DFT results

| crystal | symmetry | case | functional | remark | isotropic ⁶⁹Ga hyperfine coupling a [MHz] | axial ⁶⁹Ga hyperfine coupling b (A∥ = a + 2b) [MHz] |
|---|---|---|---|---|---|---|
| wurtzite GaN | P63mc | In on Ga's site next to interstitial F, charge 0, spin 1/2, about C1 symmetry, nucleus: Ga with 4 N at 1.90 to 1.93 Å, 1.9 Å from the atom with the most spin | r2SCAN on HSE06 geometries | this charge is never the stable one; the isotropic part lacks core polarization; in a test radical the isotropic part was over 25% off the all-electron value | -110 | 1.63 |
| monoclinic Ga2O3 | - | (Ti_Ga–v_Ga) defect complex, charge +1, spin 1/2, on the Ga site with 4 O at a mean 1.84 Å and the Ga site with 4 O at a mean 1.84 Å, about C2 symmetry, nucleus: Ga with 6 O at 1.91 to 2.09 Å, 4.48 Å from the atom with the most spin, mean of 2 alike | PBEsol on HSE06 geometries | the ground state is unsure; may be spin-contaminated; the isotropic part lacks core polarization | 31.4 | -0.17 |
| zinc-blende GaP | F-43m | Pd on Ga's site, charge 0, spin 3/2, about Td symmetry, nucleus: Ga with 4 P at 2.36 Å, 6.67 Å from the atom with the most spin, mean of 12 alike | DFT-HSE06 | the ground state is unsure; the isotropic part lacks core polarization | -2.40 | -0.08 |
| zinc-blende GaAs | - | (Si_Ga–v_Ga) defect complex, charge 0, spin 1, about C1 symmetry, nucleus: Ga with 4 As at 2.45 to 2.52 Å, 5.95 Å from the atom with the most spin | PBEsol on HSE06 geometries | the ground state is unsure; the isotropic part lacks core polarization | 27.1 | 2.73 |